Simulation summary

Formula & Symmetry & Case & Theory & Remark & Result \\
\hline
monoclinic hafnium oxide & P21/c & Mg substitutional on Hf next to a N substitutional on O, charge +2, spin 1/2, on the O site with 3 Hf at a mean 2.08 Å, about C1 symmetry, nucleus: Mg with 4 O at 1.93 to 2.02 Å and 1 N at 2.03 Å, part of the defect, 2.03 Å from the atom with the most spin & r²SCAN on HSE06 geometries & the isotropic part lacks core polarization & ²⁵Mg isotropic hyperfine coupling constant -11.4 MHz; b(²⁵Mg) = (A∥ − a)/2 -1.59 MHz \\
zinc oxide & - & Cd substitutional on Zn, charge 0, atom: Zn with 4 O at 1.97 to 1.99 Å, 5.2 Å from the defect & PBEsol ΔSCF on r²SCAN geometries & such values missed their lab check, which had only other elements & Zn 2p binding energy shift with respect to the pristine bulk 0.04 eV \\
a free-standing (011) film of 8 cation layers cut from polar orthorhombic (Pca21) Hf0.5Zr0.5O2 & - & polar axis c, Hf and Zr in alternate planes, with 2 H2O taken up on each face and 1 × (H⁺ taken off on the positive face and H⁺ added on the negative face) per 37 Å² cell & r²SCAN+rVV10 & not checked against measurements; sensitive to the arrangement of H; the k-mesh can miss a band edge & ionization energy at the positive polar face 7.16 eV; ionisation potential at the negatively polarised face 5.80 eV; electron affinity χ of the positively poled surface 2.86 eV; E_ea (negatively polarised face) 1.50 eV; calculated energy band gap (counting any surface states) 4.30 eV \\
IrF6 + AlH3 → IrHF5 + AlH2F (gas-phase ligand exchange) & - & - & ωB97X-D3(BJ) & - & length of the reacting Ir–F bond in the first reactant 1.83 Å; Ir–F Mayer bond order in the first reactant (reacting bond) 0.96; Hirshfeld charge of Ir in the first reactant 0.87 e; separation between the Al and H atoms of the second reactant's reacting bond 1.59 Å; Mayer bond order of the second reactant's reacting aluminum–hydrogen bond 0.95; Hirshfeld atomic charge q(Al) in the second reactant 0.49 e \\
In-Ga-Zn oxide (amorphous, 3:2:1 metal atomic ratio) & - & O atom (bonded to 1 In, 1 Ga and 1 Zn; 3.17 Å from the defect) at an O vacancy holding two H (charge +2; as one H on metal and a hydroxyl; the missing O was bonded to 2 In and 1 Zn; nearest metals In at 1.9 Å, Zn at 2.3 Å, In at 2.6 Å, Ga at 2.9 Å and Ga at 3.3 Å) & r2SCAN meta-GGA & not checked against measurements; a learned potential made the glass; without the cell's charged background, about 0.2 eV higher per unit of positive charge; with the core hole its sign may differ & O 1s binding energy shift without final-state effects, relative to the O average in the defect-free film -0.20 eV; initial-state ΔBE(O 1s) vs. the same atom without the defect 0.20 eV \\
the reaction SiCH3* → CH3* + Si* on Cu(111) & - & - & r²SCAN+rVV10//rev-vdW-DF2 & the same calculation in rev-vdW-DF2 missed its lab check & activation barrier relative to the adsorbed reactant 1.64 eV \\
amorphous SiO2 surface with 4.1 OH groups per nm² & - & band of the symmetric Si-C stretch of CH3 bonded to Si (mixed with the motion of the slab's own bonds; one mode per cell) at the reacting site after the step O-H* + SiMe3(NMe2) → O-SiMe2(NMe2)* + CH4, 1.5 nm² cell & rev-vdW-DF2 & such values missed their lab check in r2SCAN+rVV10; one small patch, and a learned potential made the glass; the product may have lower forms; less sure, as it couples to atoms that were held & harmonic wavenumber 705 cm^-1 \\
cyclo[C(CHCH3)CHCHCHCHCH]* → cyclo[C(CHCH2)CHCHCHCHCH]* + H* on Mo(110) & - & - & r²SCAN+rVV10//rev-vdW-DF2 & not checked against measurements & reaction energy for separately adsorbed reactants and products -0.75 eV \\
gas-phase reaction SiHMe3 + H2O → SiMe3(OH) + H2 & - & - & transition-state theory on ωB97M-V//PBE0-D3(BJ) & not checked against measurements; the barrier from the reactants' complex may be much higher & log10(k′/s⁻¹), with k′ the pseudo-first-order rate constant at 100 Pa co-reactant and 200 °C -14.3; log10(k′/s⁻¹), with k′ the pseudo-first-order rate constant at 100 Pa co-reactant and 300 °C -11.3; log10(k′/s⁻¹), with k′ the pseudo-first-order rate constant at 100 Pa co-reactant and 400 °C -9.2 \\
reaction Ni(CH3C(O)CC(CH3)O)(acac)* → Ni(acac)* + CH3C(O)CC(CH3)O* on Al/Ni-terminated NiAl(110) & - & acac: acetylacetonate & harmonic transition-state theory on RPBE//rev-vdW-DF2 & no saddle was found on the path & log10 of the forward rate constant in s⁻¹ at 200 °C 11.6; log10 of the forward rate constant in s⁻¹ at 300 °C 11.9; log10 of the forward rate constant in s⁻¹ at 400 °C 12.1; log10 k_b (s⁻¹ per site, unit coverages) at 300 °C 7.6 \\
single Ca interstitial in amorphous SiOₓ, x = 1.5 & - & charge +1, mean over cells & r2SCAN meta-GGA & not checked against measurements; the glass is a bond-switching model; charge or spin leaves the guest in some cells & barrier for 10 Å migration out of its deepest site 0.83 eV \\
D513 Ni2Al3(11-20) with a flat, clean surface & - & primitive surface cell & r2SCAN meta-GGA & not checked against measurements & fraction of electrons undergoing interband reflection 0.14 \\